Computed values

formula, space group, case, method, result
germanium, -, nanosheet, RPBE, density of states within about 0.2 eV of the Fermi level 0.219 states/eV per atom
Ti5CN4, R-3m, -3% biaxial strain in the (11-20) plane, DFT (PBEsol), "density of states within about 0.2 eV of the Fermi level 0.355 states/eV per atom; energy relative to the unstrained cell 34.44 meV/atom; mean in-plane stress, positive in tension -20.29 GPa"